Computed values

Task: estimate the r2SCAN with HSE06 band edges result for Ca3Au on GaSb(001) (remark: this method failed its lab check).
Answer: n-type SBH 0.01 eV and p-type SBH 0.53 eV

Q: What does r2SCAN+rVV10 give for NaI(100) [Fm-3m] with a Fe(100) [Im-3m] overlayer?
A: The shortest nearest-neighbour distance across the interface is 3.09 angstrom and the interface dipole is 0.88 eV.

Task: estimate the r2SCAN+rVV10 with HSE06 band edges result for Fm-3m GeTe(100) on I4/mmm PbF4(001).
Answer: hole barrier from GeTe into PbF4 3.94 eV and electron barrier from PbF4 into GeTe 0.47 eV

Q: What does HSE06 hybrid DFT give for a CuInSe2(110) [I-42d]/CuInS2(110) [I-42d] stack?
A: The hole barrier from CuInSe2 into CuInS2 is 0.29 eV.
Measurements on the interface of CuInS2 with CuInSe2 (chalcopyrite) find a valence band offset of 0.87 eV (in size, XPS).

Task: estimate the r2SCAN+rVV10 result for the interface between CuAu(101) and berlinite-type GaPO4(01−12) (remark: this method failed a lab check: a work of adhesion's change between two substrates).
Answer: ideal work of separation 0.85 J/m², work of adhesion (capped at twice the metal surface energy) 0.85 J/m² and θc 113 deg

Q: What does r2SCAN+rVV10 give for Cu(111) on Sc-ended ScB2(0001) (aluminium diboride structure)?
A: The ideal work of separation is 3.48 J/m², the work of adhesion (capped at twice the metal surface energy) is 3.48 J/m², the θc is 29 deg and the interfacial separation is 2.37 angstrom.

Task: estimate the r2SCAN+rVV10 result for Pmc21 AlGaN2(110) on Im-3m Fe(110) (remark: an idealized interface; this method failed its lab check).
Answer: inverse interfacial capacitance density in the static limit -1.3 m²/F and interface contribution to EOT (relaxed ions) -0.4 angstrom

Task: estimate the HSE06 with spin–orbit coupling result for InP/Zn0.4375Mg0.5625Se on InP(110) (remark: this method failed a lab check: barrier for electrons).
Answer: electron barrier from InP into Zn0.4375Mg0.5625Se 0.470 eV

Task: estimate the r2SCAN+rVV10 result for R-3 ZnPdF6(01-12) on Pnma YScO3(110).
Answer: ideal work of separation 1.70 J/m², shortest nearest-neighbour distance across the interface 1.95 angstrom and interface dipole 2.95 eV

Q: What does r2SCAN meta-GGA give for GdSi on AlGaSb2(001)?
A: The specific interfacial energy is 0.14 J/m².

Task: estimate the r2SCAN+rVV10 with HSE06 band edges result for the interface between Ni(001) and ilmenite-type MgTiO3(0001).
Answer: n-type SBH 1.86 eV

Task: estimate the r2SCAN with HSE06 band edges result for crystalline HfAlC2/a-ZrO2 (remark: a learned potential made the glass; doubtful).
Answer: p-type SBH 4.285 eV

Task: estimate the r2SCAN+rVV10 result for Ir3Si4(100) [Pnma] with a Cr2AlC(0001) [P63/mmc] overlayer.
Answer: ideal work of separation 4.29 J/m², shortest nearest-neighbour distance across the interface 2.21 angstrom and Φ(Cr2AlC) − Φ(Ir3Si4) -0.17 eV

Q: What does r2SCAN+rVV10 with HSE06 band edges give for a MgAl2S4/ZrNCl heterobilayer (remark: this method failed a lab check: barrier for holes)?
A: The hole barrier from ZrNCl into MgAl2S4 is -1.487 eV.

Task: estimate the r2SCAN+rVV10 result for the interface between Cu(001) and Fe2P-type Pd2Si(10−11).
Answer: ideal work of separation 2.71 J/m², work of adhesion (capped at twice the metal surface energy) 2.71 J/m², θc 70 deg and interfacial separation 1.70 angstrom

Task: estimate the a dielectric-dependent hybrid with spin–orbit coupling result for the interface of β-Ga0.75Al1.25O3 with β-Ga1.75Al0.25O3 on a (−201) β-Ga1.75Al0.25O3 substrate.
Answer: electron barrier from β-Ga0.75Al1.25O3 into β-Ga1.75Al0.25O3 -0.874 eV, computed band gap of β-Ga0.75Al1.25O3 6.442 eV and computed band gap of β-Ga1.75Al0.25O3 5.306 eV